Simulation summary

crystal  space group  theory  remark  result
Sr2Ca2As2O  I4/mmm  r2SCAN  -  lattice thermal conductivity along the a axis at room temperature from the Boltzmann transport equation with r2SCAN 4.29 W/(m K); lattice contribution to the thermal conductivity along b at room temperature (Boltzmann transport, r2SCAN meta-GGA) 4.29 W/(m K); r2SCAN BTE lattice thermal conductivity along c at room temperature 3.04 W/(m K); phonon mean free path at 50% cumulative lattice thermal conductivity at room temperature (BTE, r2SCAN) 23.3 nm; r2SCAN-BTE orientationally averaged lattice thermal conductivity at room temperature in the isotopically pure limit 3.90 W/(m K); 4ph scattering rate Γ_4ph normalised by the total rate for heat-carrying modes at room temperature (BTE with r2SCAN force constants) 13.0 %
CaB2C2  I4/mcm  r2SCAN  -  lattice thermal conductivity along the a axis at room temperature from the Boltzmann transport equation with r2SCAN 45.40 W/(m K); lattice contribution to the thermal conductivity along b at room temperature (Boltzmann transport, r2SCAN meta-GGA) 45.40 W/(m K); r2SCAN BTE lattice thermal conductivity along c at room temperature 14.42 W/(m K); phonon mean free path at 50% cumulative lattice thermal conductivity at room temperature (BTE, r2SCAN) 27.3 nm; r2SCAN-BTE orientationally averaged lattice thermal conductivity at room temperature in the isotopically pure limit 39.23 W/(m K); 4ph scattering rate Γ_4ph normalised by the total rate for heat-carrying modes at room temperature (BTE with r2SCAN force constants) 7.0 %
MgZn2P2  P-3m1  r2SCAN  -  lattice thermal conductivity along the a axis at room temperature from the Boltzmann transport equation with r2SCAN 3.81 W/(m K); lattice contribution to the thermal conductivity along b at room temperature (Boltzmann transport, r2SCAN meta-GGA) 3.81 W/(m K); r2SCAN BTE lattice thermal conductivity along c at room temperature 2.61 W/(m K); phonon mean free path at 50% cumulative lattice thermal conductivity at room temperature (BTE, r2SCAN) 19.5 nm; r2SCAN-BTE orientationally averaged lattice thermal conductivity at room temperature in the isotopically pure limit 3.46 W/(m K); 4ph scattering rate Γ_4ph normalised by the total rate for heat-carrying modes at room temperature (BTE with r2SCAN force constants) 10.0 %
LiMg2InTe4  I-42m  r2SCAN+rVV10  -  lattice thermal conductivity along the a axis at room temperature from the Boltzmann transport equation with r2SCAN 5.49 W/(m K); lattice contribution to the thermal conductivity along b at room temperature (Boltzmann transport, r2SCAN meta-GGA) 5.49 W/(m K); r2SCAN BTE lattice thermal conductivity along c at room temperature 6.67 W/(m K); phonon mean free path at 50% cumulative lattice thermal conductivity at room temperature (BTE, r2SCAN) 155.8 nm; r2SCAN-BTE orientationally averaged lattice thermal conductivity at room temperature in the isotopically pure limit 6.00 W/(m K); 4ph scattering rate Γ_4ph normalised by the total rate for heat-carrying modes at room temperature (BTE with r2SCAN force constants) 20.1 %
rucklidgeite (PbBi2Te4)  -  r2SCAN+rVV10  -  lattice thermal conductivity along the a axis at room temperature from the Boltzmann transport equation with r2SCAN 1.55 W/(m K); lattice contribution to the thermal conductivity along b at room temperature (Boltzmann transport, r2SCAN meta-GGA) 1.55 W/(m K); r2SCAN BTE lattice thermal conductivity along c at room temperature 0.75 W/(m K); phonon mean free path at 50% cumulative lattice thermal conductivity at room temperature (BTE, r2SCAN) 20.5 nm; r2SCAN-BTE orientationally averaged lattice thermal conductivity at room temperature in the isotopically pure limit 1.29 W/(m K); 4ph scattering rate Γ_4ph normalised by the total rate for heat-carrying modes at room temperature (BTE with r2SCAN force constants) 10.0 %
BaSm2O4  Pnma  r2SCAN  -  lattice thermal conductivity along the a axis at room temperature from the Boltzmann transport equation with r2SCAN 2.91 W/(m K); lattice contribution to the thermal conductivity along b at room temperature (Boltzmann transport, r2SCAN meta-GGA) 6.24 W/(m K); r2SCAN BTE lattice thermal conductivity along c at room temperature 2.61 W/(m K); phonon mean free path at 50% cumulative lattice thermal conductivity at room temperature (BTE, r2SCAN) 24.0 nm; r2SCAN-BTE orientationally averaged lattice thermal conductivity at room temperature in the isotopically pure limit 3.96 W/(m K); 4ph scattering rate Γ_4ph normalised by the total rate for heat-carrying modes at room temperature (BTE with r2SCAN force constants) 7.4 %
ordered Ga0.2Al0.8Sb  Imm2  r2SCAN+rVV10  -  lattice thermal conductivity along the a axis at room temperature from the Boltzmann transport equation with r2SCAN 41.83 W/(m K); lattice contribution to the thermal conductivity along b at room temperature (Boltzmann transport, r2SCAN meta-GGA) 32.62 W/(m K); r2SCAN BTE lattice thermal conductivity along c at room temperature 36.63 W/(m K); phonon mean free path at 50% cumulative lattice thermal conductivity at room temperature (BTE, r2SCAN) 757.1 nm; r2SCAN-BTE orientationally averaged lattice thermal conductivity at room temperature in the isotopically pure limit 37.75 W/(m K); relative weight of four-phonon processes in the scattering of heat-conducting phonons at room temperature from r2SCAN with van der Waals interactions 16.5 %
chalcopyrite MgSiP2  I-42d  r2SCAN  -  lattice thermal conductivity along the a axis at room temperature from the Boltzmann transport equation with r2SCAN 26.58 W/(m K); lattice contribution to the thermal conductivity along b at room temperature (Boltzmann transport, r2SCAN meta-GGA) 26.58 W/(m K); r2SCAN BTE lattice thermal conductivity along c at room temperature 26.00 W/(m K); phonon mean free path at 50% cumulative lattice thermal conductivity at room temperature (BTE, r2SCAN) 201.7 nm; r2SCAN-BTE orientationally averaged lattice thermal conductivity at room temperature in the isotopically pure limit 27.00 W/(m K); 4ph scattering rate Γ_4ph normalised by the total rate for heat-carrying modes at room temperature (BTE with r2SCAN force constants) 6.0 %
chalcopyrite BeSnP2  -  r2SCAN  -  lattice thermal conductivity along the a axis at room temperature from the Boltzmann transport equation with r2SCAN 36.95 W/(m K); lattice contribution to the thermal conductivity along b at room temperature (Boltzmann transport, r2SCAN meta-GGA) 36.95 W/(m K); r2SCAN BTE lattice thermal conductivity along c at room temperature 33.06 W/(m K); phonon mean free path at 50% cumulative lattice thermal conductivity at room temperature (BTE, r2SCAN) 431.5 nm; r2SCAN-BTE orientationally averaged lattice thermal conductivity at room temperature in the isotopically pure limit 42.19 W/(m K); 4ph scattering rate Γ_4ph normalised by the total rate for heat-carrying modes at room temperature (BTE with r2SCAN force constants) 6.5 %
petedunnite (CaZnSi2O6)  C2/c  r2SCAN  -  lattice thermal conductivity along the a axis at room temperature from the Boltzmann transport equation with r2SCAN 4.20 W/(m K); lattice contribution to the thermal conductivity along b at room temperature (Boltzmann transport, r2SCAN meta-GGA) 3.79 W/(m K); r2SCAN BTE lattice thermal conductivity along c at room temperature 7.52 W/(m K); phonon mean free path at 50% cumulative lattice thermal conductivity at room temperature (BTE, r2SCAN) 17.1 nm; r2SCAN-BTE orientationally averaged lattice thermal conductivity at room temperature in the isotopically pure limit 5.30 W/(m K); 4ph scattering rate Γ_4ph normalised by the total rate for heat-carrying modes at room temperature (BTE with r2SCAN force constants) 9.0 %
Bi2CuSe3Cl  P2_1/m  r2SCAN+rVV10  -  lattice thermal conductivity along the a axis at room temperature from the Boltzmann transport equation with r2SCAN 0.45 W/(m K); lattice contribution to the thermal conductivity along b at room temperature (Boltzmann transport, r2SCAN meta-GGA) 1.19 W/(m K); r2SCAN BTE lattice thermal conductivity along c at room temperature 0.57 W/(m K); phonon mean free path at 50% cumulative lattice thermal conductivity at room temperature (BTE, r2SCAN) 14.2 nm; r2SCAN-BTE orientationally averaged lattice thermal conductivity at room temperature in the isotopically pure limit 0.74 W/(m K); 4ph scattering rate Γ_4ph normalised by the total rate for heat-carrying modes at room temperature (BTE with r2SCAN force constants) 15.1 %
Ce3VO6  R-3  r2SCAN  without scattering by electrons or spins  lattice thermal conductivity along the a axis at room temperature from the Boltzmann transport equation with r2SCAN 5.67 W/(m K); lattice contribution to the thermal conductivity along b at room temperature (Boltzmann transport, r2SCAN meta-GGA) 5.67 W/(m K); r2SCAN BTE lattice thermal conductivity along c at room temperature 4.23 W/(m K); r2SCAN-BTE orientationally averaged lattice thermal conductivity at room temperature in the isotopically pure limit 5.20 W/(m K); maximum directional lattice thermal conductivity at room temperature from the Boltzmann transport equation with r2SCAN 5.67 W/(m K)
ordered CdSnAs0.5P1.5  C2  r2SCAN+rVV10  -  lattice thermal conductivity along the a axis at room temperature from the Boltzmann transport equation with r2SCAN 12.41 W/(m K); lattice contribution to the thermal conductivity along b at room temperature (Boltzmann transport, r2SCAN meta-GGA) 11.12 W/(m K); r2SCAN BTE lattice thermal conductivity along c at room temperature 12.29 W/(m K); phonon mean free path at 50% cumulative lattice thermal conductivity at room temperature (BTE, r2SCAN) 328.6 nm; r2SCAN-BTE orientationally averaged lattice thermal conductivity at room temperature in the isotopically pure limit 12.31 W/(m K); 4ph scattering rate Γ_4ph normalised by the total rate for heat-carrying modes at room temperature (BTE with r2SCAN force constants) 17.3 %
In2GeSe  I-42d  r2SCAN  -  lattice thermal conductivity along the a axis at room temperature from the Boltzmann transport equation with r2SCAN 6.20 W/(m K); lattice contribution to the thermal conductivity along b at room temperature (Boltzmann transport, r2SCAN meta-GGA) 6.20 W/(m K); r2SCAN BTE lattice thermal conductivity along c at room temperature 5.99 W/(m K); phonon mean free path at 50% cumulative lattice thermal conductivity at room temperature (BTE, r2SCAN) 111.4 nm; r2SCAN-BTE orientationally averaged lattice thermal conductivity at room temperature in the isotopically pure limit 6.18 W/(m K); 4ph scattering rate Γ_4ph normalised by the total rate for heat-carrying modes at room temperature (BTE with r2SCAN force constants) 16.8 %
trisodium orthovanadate  I-42m  r2SCAN  -  lattice thermal conductivity along the a axis at room temperature from the Boltzmann transport equation with r2SCAN 5.25 W/(m K); lattice contribution to the thermal conductivity along b at room temperature (Boltzmann transport, r2SCAN meta-GGA) 5.25 W/(m K); r2SCAN BTE lattice thermal conductivity along c at room temperature 4.88 W/(m K); phonon mean free path at 50% cumulative lattice thermal conductivity at room temperature (BTE, r2SCAN) 17.7 nm; r2SCAN-BTE orientationally averaged lattice thermal conductivity at room temperature in the isotopically pure limit 5.13 W/(m K); 4ph scattering rate Γ_4ph normalised by the total rate for heat-carrying modes at room temperature (BTE with r2SCAN force constants) 16.0 %
ordered Cd0.8Zn0.2Te  R3m  r2SCAN  -  lattice thermal conductivity along the a axis at room temperature from the Boltzmann transport equation with r2SCAN 3.96 W/(m K); lattice contribution to the thermal conductivity along b at room temperature (Boltzmann transport, r2SCAN meta-GGA) 3.96 W/(m K); r2SCAN BTE lattice thermal conductivity along c at room temperature 3.82 W/(m K); phonon mean free path at 50% cumulative lattice thermal conductivity at room temperature (BTE, r2SCAN) 107.2 nm; r2SCAN-BTE orientationally averaged lattice thermal conductivity at room temperature in the isotopically pure limit 3.97 W/(m K); 4ph scattering rate Γ_4ph normalised by the total rate for heat-carrying modes at room temperature (BTE with r2SCAN force constants) 23.5 %